{"formula": "Re on Ta's site in amorphous Ir45Ta55", "case": "mean over sites", "xc": "RPBE on r2SCAN geometries", "remark": "the same calculation in r2SCAN missed its lab check; a learned potential made the glass; only 2 sites gave a value; sites were chosen for an easy hop of the host's atom", "activation energy of the vacancy hop relative to that of Ta itself (difference in barriers minus vacancy binding) [eV]": 1.28}
{"formula": "Sb on Ta's site in amorphous Ru50Ta50", "case": "mean over sites", "xc": "RPBE on r2SCAN geometries", "remark": "the same calculation in r2SCAN missed its lab check; a learned potential made the glass; only 1 site gave a value; sites were chosen for an easy hop of the host's atom", "activation energy of the vacancy hop relative to that of Ta itself (difference in barriers minus vacancy binding) [eV]": -1.21}